{"compound": "clean rutile TiO2(110) surface", "system": "ligand transfer O* + Hhfac → O-H* + hfac*, which hands hfac to a top Ti atom (originally bonded to 5 O), 1.15 nm² surface cell", "method": "r2SCAN+rVV10", "remark": "sensitive to the slab's thickness", "atomic charge of the reacting Ti atom at the transition state from Bader analysis [e]": 2.37, "atomic charge of the reacting H atom at the transition state from Bader analysis [e]": 0.66}